RuSi (ruthenium monosilicide) (Pm$\bar{3}$m), tungsten diffusion by exchange with a vacancy, replacing silicon, with a silicon-site vacancy as its partner by PBEsol on r²SCAN geometries (remark: the same calculation in r2SCAN missed its lab check; may not be converged with the cell's size; an upper bound) -> activation energy of diffusion at a fixed vacancy concentration 3.40 eV
AlTi$_2$C (P6$_3$/mmc), indium diffusion by exchange with a vacancy, replacing aluminum, with an aluminum-site vacancy as its partner by r2SCAN (remark: this method missed its lab check) -> activation energy of diffusion at a fixed vacancy concentration 0.76 eV
RuAl (Pm-3m), K migration by the vacancy mechanism, on Ru's site, paired with a vacancy of Ru by r2SCAN (remark: this method missed its lab check; may not be converged with the cell's size; an upper bound) -> activation energy of diffusion at a fixed vacancy concentration 1.78 eV
Pd$_2$Si (palladium silicide) (P$\bar{6}$2m), tantalum diffusion by exchange with a vacancy, replacing palladium, with a palladium-site vacancy as its partner by r2SCAN (remark: this method missed its lab check) -> activation energy of diffusion at a fixed vacancy concentration 1.55 eV